DFT results

a-SiO2/a-HfO2 interface with Pa–Li oxide interlayer (cation ratio 75:25) by r²SCAN (remark: a learned potential made the glass) => Vth change -0.381 V, thickness increment Δt 2.71 angstrom, energy per cation relative to the crystalline oxide -0.015 eV
monolayer MoSSe (Se side down) on Cu(111) by r2SCAN+rVV10 => unrelaxed separation energy per unit area 0.863 J/m^2, interlayer spacing at the contact 2.50 angstrom, work function Φ of the contact 5.02 eV, vacuum level shift on adding the 2D layer 0.0229 eV
fcc Al(111)/monoclinic B4C(010) by r2SCAN+rVV10 => shortest nearest-neighbor distance across the interface 1.99 angstrom, interfacial dipole energy 0.0119 eV
cubic K2SiF6(111)/hexagonal InGaO3(0001) by r2SCAN+rVV10 => interfacial work of separation 0.171 J/m^2, shortest nearest-neighbor distance across the interface 2.74 angstrom, interfacial dipole energy -0.345 eV